- anti-ThCr2Si2-type La₂BiO₂: DFT (r2SCAN) Im ε_inter at ħω = 0.5 eV 1.2, Im ε_inter at ħω = 0.75 eV 0.33, Im ε_inter at ħω = 1 eV 0.13, Im ε_inter at ħω = 1.25 eV 0.11, Im ε_inter at ħω = 1.5 eV 0.14, Im ε_inter at ħω = 2 eV 0.11
- Nb5Rh (Cmmm): DFT (r2SCAN) Im ε_inter at ħω = 0.5 eV 98, Im ε_inter at ħω = 0.75 eV 73, Im ε_inter at ħω = 1 eV 65, Im ε_inter at ħω = 1.25 eV 56, Im ε_inter at ħω = 1.5 eV 48, Im ε_inter at ħω = 2 eV 34